First-principles data

## (100) ordered Ge₀.₅Si₀.₅O₂ surface (Pmn2₁), 7.0 Å thick layer
GGA-PBEsol results
ionization potential (IP): 6.94 eV

## SnSb2S2Te2, neutral S-on-Te antisite (next to 3 Sb) in a sheet, under -0.5% of biaxial strain in its plane, 28-atom cell
optB86b-vdW results
remark: doubtful
ionization potential (IP): 4.74 eV

## B2NAs (Cm), (010) surface, 8.4 Å film
GGA-PBE results
ionization potential (IP): 5.09 eV

## (100) rutile germanium dioxide surface (P4₂/mnm), 4.5 Å thick layer
HSE06@PBE results
ionization potential (IP): 9.97 eV

## (112̄0) 2H-copper indium oxide surface (P6₃/mmc), 6.7 Å thick layer
LDA+U results
ionization potential (IP): 5.34 eV

## monoclinic ZrO2 (P21/c), (010) surface, 7.8 Å film
HSE06@PBE results
ionization potential (IP): 4.89 eV

## SbBr₃ (antimony tribromide) (R3̄), freestanding sheet, 1 ML
r²SCAN+D4 results
ionization potential (IP): 7.14 eV

## ZnTiO₃ (zinc metatitanate) (Pna2₁), (010)-oriented surface, 5.1 Å thick layer
PBE+U results
ionization potential (IP): 6.37 eV

## (010) AlGaInP₃ surface (Imm2), 8.0 Å thick layer
r²SCAN results
ionization potential (IP): 5.62 eV

## (112̄0) wurtzite mercury selenide surface, 4.3 Å thick layer
GGA-PBE results
ionization potential (IP): 5.41 eV
measured: HgSe (F-43m): ionisation energy = 5.8 eV (photoelectric threshold)

## BiSb₃Se₄Te₂, point defect v_Se× (site 3 of 4) in a sheet, 20 atoms per supercell
rev-vdW-DF2 results
ionization potential (IP): 5.23 eV

## PdSeS (Pca21), (100) surface, 8.5 Å film
GGA-PBEsol results
ionization potential (IP): 5.17 eV